Simulation summary

We ran DFT (r2SCAN) on an O vacancy with added F near the interface of amorphous Al2O3 on amorphous InGaZnO4 (2.4 Å into the amorphous InGaZnO4 from interface 1) (remark: one site in one model; a nearby site is lower; a lower state of another sort isn't counted; a lower structure may be missing; not checked against measurements) and found that its F binding energy relative to interstitial F 6.3 Å into a-InGaZnO<sub>4</sub>, positive if bound, E<sub>F</sub> at the VBM of a-InGaZnO<sub>4</sub> is 1.96 eV.
When a germanium dopant on a silicon site next to a phosphorus dopant on a silicon site in β-Si<sub>3</sub>N<sub>4</sub> (spin magnetic moments of 1 and 0 μB in charge states 0 and -1, respectively, metastable in charge state 0) is calculated with HISS + one-dimensional multiphonon theory with HSE06 coupling (remark: one charge is never the lowest (negative U); it has rearranged away from the named sites; one vibration describes it poorly; near or past the s-wave limit, so it only shows fast capture; such values missed their lab check badly, and real capture can be far faster), the direct multiphonon-emission cross section for conduction-band electron capture at 300 K, q = 0 is 2.9e-12 cm².
We ran r2SCAN+rVV10 on the reaction Ge-Ge + H2O → Ge-OH + H-Ge of one molecule with one Ge-Ge bond in vitreous GeSe (transition state, at a typical 2.56 Å Ge–Ge bond, attacked Ge bonded to 1 Se and 2 Ge, leaving Ge to 1 Se and 3 Ge at 98°, 128° and 132° to the bond) (remark: a learned potential made the glass; the attacked bond doesn't fully break) and found that its imaginary-mode wavenumber with the rest of the host held rigid is 1149 cm^-1, its distance between the attacked and leaving Ge atoms is 2.44 Å, its Ge–O distance (attacked atom to the molecule's O) is 1.93 Å, its distance between the O of the molecule and the transferred H is 1.45 Å and its distance between the leaving Ge and the transferred H is 1.73 Å.
When cubic rocksalt (B1) AlN with magnesium and germanium substituting 25% and 25% of the cations, respectively (zero external stress, random alloy modelled by one Al<sub>24</sub>Mg<sub>12</sub>Ge<sub>12</sub>N<sub>48</sub> SQS) is calculated with r2SCAN+rVV10, the mean q<sub>B</sub>(Al) is 2.53 e, the mean q<sub>B</sub>(Ge) is 2.15 e, the mean q<sub>B</sub>(Mg) is 1.72 e and the mean q<sub>B</sub>(N) is -2.23 e.
When the band of the bend of OH bonded to Hf and two La (the highest in wavenumber of 4 such; one mode per cell) at the reacting site before the step O-HfCl3* + H2O → O-HfCl2(OH)* + HCl (earlier: HfCl4 binds at O-H and loses Cl as HCl) on hydroxylated hexagonal La2O3(0001), with 10.0 OH per nm² (1.2 nm² cell) is calculated with DFT-PBEsol (remark: not checked against measurements; one of several forms of this termination), the IR band intensity per simulation cell (electric field along the surface normal) is 34 km/mol.
We ran B3LYP-D4/C-PCM with no outer waters on the dication [TiO(C<sub>9</sub>H<sub>7</sub>NO)(H<sub>2</sub>O)<sub>4</sub>]²⁺ in water (distorted octahedral, singlet, ligand bound by 1 phenolic O, protonated at ring N; ligand, in any protonation state: 8-hydroxyquinolinate) and found that its internuclear distance between the most positively charged H and the O bonded to it is 0.972 Å, its zero-point energy correction is 645.6 kJ/mol and its number of atoms directly bonded to the titanium atom is 6.
When the etch step SOCl2(g) → Cl (on 2 Ga) + SOCl (on 1 Ga and 1 O) (SOCl2 breaking its S-Cl bond) on bare β-Ga2O3(010) (1.37 nm² cell) is calculated with r2SCAN+rVV10 (remark: the surface is metastable, as it has a lower form; charges from the smooth valence density), the Bader effective charge of the reacting Ga atom at the reaction's saddle point is 1.82 e, the Bader effective charge of the reacting O atom at the reaction's saddle point is -1.13 e, the Bader effective charge of the reacting S atom at the reaction's saddle point is 1.72 e and the Bader effective charge of the reacting Cl atom at the reaction's saddle point is -0.39 e.
We ran harmonic transition-state theory on optB88-vdW//rev-vdW-DF2 on the reaction SiH* → H* + Si* on Si-terminated Mo3Si(110) precovered with 8.9 C per nm² (1.35 nm² of surface per periodic cell) (remark: the same calculation in rev-vdW-DF2 missed its lab check on clean surfaces' barriers; the surface itself rearranges; the layer rearranges into a higher form than its reference, and a lower one may exist; an adsorbed atom has sunk below the surface; an adsorbed state may be short-lived; the barrier may be far too high, as the path may not begin at the reactant's lowest pose; may include a further rebuilding of the surface) and found that its 300 °C reverse rate constant per site at unit coverages, log10(k/s⁻¹) is 2.5.
When the band of the antisymmetric Mo-Cl stretch of Cl bonded to Mo (one mode per cell) at the reacting site after the step O-H* + MoCl5 → O-MoCl4* + HCl on α-cristobalite SiO2(101) with 4.9 single silanols per nm² (1.6 nm² cell) is calculated with DFT-PBEsol (remark: such values missed their lab check in r2SCAN+rVV10; the product may have lower forms; less sure, as it couples to atoms that were held), the harmonic vibrational frequency is 433 cm^-1.
We ran DFT (r2SCAN) on Si substituting for Mo at the coincidence interface of tetragonal MoSi2(110) with O-terminated α-quartz SiO2(0001) (substituting for Mo 1.3 Å from the interface plane, one antisite atom per 1.59 nm², matched at 9:7 surface cells, rotated by 19°, SiO2 strained by 4.4% and 4%) (remark: not checked against measurements; an idealized interface, with no sites tried inside the SiO2; the partner has distorted) and found that its solute segregation energy, referenced to a substitutional site in bulk MoSi<sub>2</sub> (negative values favour segregation) is -6.26 eV.
When V_O defect in the interface region of SiO<sub>2</sub> on Ge(001) (0.7 Å from interface 2 in a-SiO<sub>2</sub>, coordinated by 1 Ge and 1 Si) is calculated with TASK (remark: one site in one model; the same calculation in HSE06 missed its lab check), the effective electron correlation energy, U_eff, of the defect in charge state +1 is -1.23 eV.
We ran DFT (r2SCAN) on Ru substitution for Mo at the (112)[1-10] symmetric tilt GB in C11b-type MoSi<sub>2</sub> (one solute per 0.82 nm² of GB, occupying the Mo site that is most compressed) (remark: not checked against measurements) and found that its solute segregation energy, referenced to a substitutional site in bulk MoSi<sub>2</sub> (negative values favour segregation) is -0.33 eV.
We ran LAK on r2SCAN geometries on an In atom (bonded to 5 O and 1 H; to 5 O without the defect; 1.92 Å from the defect) at interstitial H (charge -1; as H on metal; nearest metals Zn at 1.7 Å, In at 1.9 Å, Zn at 2.9 Å, Zn at 3.3 Å and Zn at 3.4 Å) in amorphous indium zinc oxide with an atomic In:Zn ratio of 1:1 (remark: such values missed their lab check, which had only other elements; a learned potential made the glass; usually not the lowest form at this charge; includes a lasting rearrangement of the glass) and found that its quadrupole coupling constant C_Q of ¹¹⁵In is 251 MHz.
We ran rev-vdW-DF2 on Mo(acac)3* → Mo(acac)2* + acac* on H-precovered Mo(110) (9.1 H/nm²) (1.75 nm² cell, acac: acetylacetonate) (remark: this method missed its lab check on clean surfaces' barriers) and found that its activation energy from the adsorbed reactant is 0.45 eV and its E<sub>TS</sub> − E(gas-phase reactant) is -5.03 eV.
We ran r2SCAN + defect scattering theory on tungsten in an interstitial position next to a vacancy on the cobalt sublattice in CoSi<sub>2</sub> [Fm-3m, no. 225] (in a hole beside the vacant site) (remark: not checked against measurements) and found that its Δρ<sub>0</sub>/c in the dilute limit is 23.7 μΩ cm per at.%.
When antipolar orthorhombic (Pbca) HfO2 with Sc on 3.12% of the cation sites and V on 3.12% of the cation sites (stress-free, one quasi-random Hf30ScVO64 cell) is calculated with r2SCAN+rVV10, the ECN(Sc) is 6.8, the average first-shell bond length of Sc is 2.164 Å, the ECN(Hf) is 6.8, the average first-shell bond length of Hf is 2.131 Å, the ECN(V) is 5.3 and the average first-shell bond length of V is 1.921 Å.
When substitutional As on an In site near the HfO<sub>2</sub>/InAs(001) interface with In-terminated InAs (0.1 Å into the amorphous HfO2 from interface 2, the lower cation-terminated (001) face of InAs against HfO2, at a site bonded to 2 As + 3 O, Fermi level at the VBM of InAs, against grey As and tetragonal In) is calculated with DFT (r2SCAN) (remark: one site in one model; includes a wider rearrangement of the stack; not checked against measurements), the ΔH<sub>f</sub> (q = 0) is 0.73 eV.
We ran HISS on V_O in a-In-Nb-O (In:Nb = 5:1) (12 sites able to capture electrons sampled, E<sub>F</sub> − E<sub>CBM</sub> = 0) (remark: a learned potential made the glass; not checked against measurements; single trapped electrons weren't searched, and may be lower in hybrids) and found that its sites stable in the +2 charge state, as a share of all sites is 50 % and its sites stable in the 0 charge state, as a share of all sites is 50 %.
We ran harmonic transition-state theory on r2SCAN+rVV10//rev-vdW-DF2 on CH<sub>3</sub>CHCH<sub>2</sub>_ads → CH<sub>3</sub>CCH<sub>2</sub>_ads + H_ads on aluminum-terminated NiAl(100) (remark: the same calculation in rev-vdW-DF2 missed its lab check on barriers) and found that its base-10 logarithm of the forward reaction rate constant in s⁻¹ at 200 °C is 2.5, its base-10 logarithm of the forward reaction rate constant in s⁻¹ at 300 °C is 4.4, its base-10 logarithm of the forward reaction rate constant in s⁻¹ at 400 °C is 5.7, its 300 °C reverse rate constant per site at unit coverages, log10(k/s⁻¹) is 3.6 and its log10 of the reaction probability per incident gas molecule at 300 °C is 0.0.
We ran r2SCAN+rVV10 on the etch step (*Ge)2(*GeH)Ge(SH) + H2O(g) + H2O(g) → (*Ge)(*GeH)Ge(OH)(SH) + *GeH + H2O(g) (H2O breaking the Ge-Ge back bond, with a second H2O as the proton's relay) on one-SH-one-H-per-dimer Ge(100)-(2×1) with all SH on the same side of the row (site Ge starting with bonds to S at 2.26 Å and to Ge at 2.45, 2.46, 2.50 Å, 1.28 nm² cell) and found that its lower bound on the barrier's imaginary frequency along the reaction coordinate at the transition state is 917 cm^-1.
We ran PBEsol on HSE06 geometries on an indium dopant on a hafnium site next to a nitrogen dopant on an oxygen site in m-HfO<sub>2</sub> (charge state +1, total spin 1/2, O site with CN = 3 (avg. O–Hf 2.08 Å), point group ≈ C1) and found that its N↑ − N↓ summed over all Hf atoms is 0.02 electrons, its N↑ − N↓ summed over all In atoms is 0.00 electrons, its N↑ − N↓ summed over all N atoms is 0.70 electrons and its N↑ − N↓ summed over all O atoms is 0.28 electrons.
We ran DFT (r2SCAN) on AlAs [F-43m] (under a constant hydrostatic tension of 2 GPa, in tension along [100], other stresses relaxed, stress and strain counted from the hydrostatic state) and found that its length of the most stretched Al–As bond at 12.5% tensile strain is 2.543 Å, its length of the most stretched Al–As bond at 15% tensile strain is 2.560 Å, its length of the most stretched Al–As bond at 17.5% tensile strain is 2.580 Å, its length of the most stretched Al–As bond at 20% tensile strain is 2.600 Å, its length of the most stretched Al–As bond at 22.5% tensile strain is 2.622 Å and its length of the most stretched Al–As bond at 25% tensile strain is 2.645 Å.
We ran DFT (r2SCAN) on Al migration along the Ti-terminated Ir(111)/TiN(111) coincidence interface (near-coincidence 16:13 cell, rotated through 13.9°, TiN layer under 0.8% and 0.8% in-plane strain) (remark: this method missed its lab check; an idealized interface; metastable, as the host can rebuild around the defect) and found that its Q ∥ [-101] (incl. any defect formation) is 3.80 eV, its Q ∥ [1-21] (incl. any defect formation) is 3.80 eV, its activation energy difference relative to bulk diffusion, along the easiest direction is -0.31 eV and its minimum Q<sub>gb</sub> plus segregation energy, relative to lattice diffusion is -0.35 eV.
When a Ga atom (bonded to 4 O at 1.83 to 1.88 Å) (the 2nd highest in coupling of 3 such) in amorphous gallium zinc oxide with an atomic Ga:Zn ratio of 1:1 (defect-free, melt-quenched sample 6) is calculated with LAK on r2SCAN geometries (remark: such values missed their lab check; a learned potential made the glass), the ⁷¹Ga quadrupolar coupling constant C_Q is -11.0 MHz.
We ran B3LYP-D4/C-PCM on the third transition state in the aqueous cleavage of the Hf-O bond of Hf(OH)3-OTi(OH)3 (a cluster model of doped or mixed HfO2) by HF with H3O⁺ (3 further explicit waters, etchant at 1 mol/L, its parts already together, a path on which the metal first binds the new group; at this point: Hf-O breaks) and found that its Hf–O distance to the leaving group is 2.978 Å and its imaginary frequency magnitude is 91 cm^-1.
When migration of the carbon interstitial in TiSi<sub>2</sub> [Cmcm, no. 63] (slowest direction, parallel to [010]) is calculated with PBEsol + harmonic transition-state theory on rescaled r2SCAN geometries and vibrations (remark: not checked against measurements; most of the impurity would be trapped at vacancies, so a measured diffusivity would be lower), the log10 of the diffusion coefficient in m²/s at 100 °C is -30.7, the log10 of the diffusion coefficient in m²/s at 400 °C is -19.5, the log10 of the diffusion coefficient in m²/s at 800 °C is -14.4, the apparent activation energy of the diffusion coefficient at 400 °C is 1.85 eV and the log10 of the diffusion pre-exponential factor D<sub>0</sub> (m²/s) at 400 °C is -5.6.
We ran HSE06 ΔSCF on a Zn atom (bonded to 4 O at 1.89 to 2.21 Å; 2.1 Å from the defect's centre; 0.3 Å into the amorphous InGaZn4O7 from the interface) at an O vacancy (charge +2; 0.1 Å into the amorphous Al2O3 from the interface) in a stack of amorphous Al2O3 on amorphous InGaZn4O7 (remark: atoms' shifts narrowly missed their lab check; one small model of the interface; includes a wider rearrangement of the stack) and found that its Zn 2p BE shift vs. the same atom without the defect is 1.37 eV.
We ran hybrid DFT (HSE06) on Au on Pb's site in PbZrO3 [Pbam] (on the 4h site with 8 O neighbours at a mean 2.73 Å, with the pure elements as reservoirs) (remark: not checked against measurements) and found that its formation energy with the Fermi level at midgap is 2.88 eV, its ground-state defect charge for E<sub>F</sub> − E<sub>V</sub> = E<sub>g</sub>/2 is -1 e, its formation energy at the VBM for charge state +3 is 1.34 eV, its formation energy at the VBM for charge state +1 is 2.03 eV, its formation energy at the VBM for charge state -1 is 4.85 eV and its formation energy at the VBM for charge state -3 is 10.20 eV.
We ran DFT-PBEsol on nitrogen in an interstitial position in bixbyite In<sub>2</sub>O<sub>3</sub> (in the q = +3 charge state) and found that its interatomic distance from N to each of its 2 nearest O among the neighbours of N and of its original site is 1.28 Å and its N–O distance (3rd to 4th nearest O among the neighbors of N and of its initial site) is 2.52 Å.
We ran DFT (r2SCAN) on (111) cleavage through a layer of substitutional In on Cu sites in Cu [Fm-3m, no. 225] (Γ_In = 6.03 nm⁻² (1 per 3 primitive 2D cells), cell charge q = 0, cut between atomic planes spaced by 2.06 Å, post-cleavage state with In on the geometry-optimized surface) and found that its net Bader charge of indium is 0.37 e, its minimum In-Cu distance is 2.61 Å and its z(In) − z(topmost host atom) is 0.65 Å.
We ran HSE06 (relaxed in HSE06) + transition-state theory with r2SCAN prefactors on hydrogen interstitial (H_i) in amorphous Ga-Zn oxide with Ga:Zn = 1:5 (S2 (150-atom structural model)) (remark: a learned potential made the glass; the activation energy is too high, to judge by measurements) and found that its common logarithm of the defect's effective diffusion coefficient in cm² s⁻¹, 100 °C, E<sub>F</sub> = E<sub>C</sub>, trapping at charge -1 included is -22.2, its common logarithm of the defect's effective diffusion coefficient in cm² s⁻¹, 200 °C, E<sub>F</sub> = E<sub>C</sub>, trapping at charge -1 included is -17.7, its common logarithm of the defect's effective diffusion coefficient in cm² s⁻¹, 300 °C, E<sub>F</sub> = E<sub>C</sub>, trapping at charge -1 included is -14.7 and its common logarithm of the defect's effective diffusion coefficient in cm² s⁻¹, 400 °C, E<sub>F</sub> = E<sub>C</sub>, trapping at charge -1 included is -12.6.
When the reaction Rh(C2H4)2(acac)* → Rh(CH3C(O)CHC(CH2)O)(C2H4)2* + H* on Rh(211) precovered with 1.7 acac per nm² (1.78 nm² cell, acac: acetylacetonate) is calculated with harmonic transition-state theory on rev-vdW-DF2 (remark: this method missed its lab check on clean surfaces' barriers; may be too fast, as any rise to the separated fragments isn't counted), the base-10 logarithm of the forward reaction rate constant in s⁻¹ at 200 °C is 8.1, the base-10 logarithm of the forward reaction rate constant in s⁻¹ at 300 °C is 9.0 and the base-10 logarithm of the forward reaction rate constant in s⁻¹ at 400 °C is 9.6.